Computed values

r2SCAN meta-GGA predicts that a neutral Te antisite on the Bi site (TeBi) in In₄BiTe₃ [I4/mmm, no. 139] (32-atom host supercell, chemical potentials taken from the elemental phases) has a formation enthalpy of -0.7 eV. DFT-LDA predicts that a (110) slab of Ag₄Cu [P4/mmm, no. 123] (6.1 Å slab) has a work function φ of 4.8 eV. HSE06 hybrid DFT predicts that Pb₇S₂Se₂Te₃ [C2/m, no. 12] has a calculated max. energy gap near EF of 0.892 eV and a calculated E_LUMO − E_HOMO of 0.892 eV. PET-OMAD-S (machine-learned potential) gives a (112̄0) slab of HfTiN₂ [R3̄m, no. 166] (6.2 Å slab) a γ_surf of 2.9 J/m2.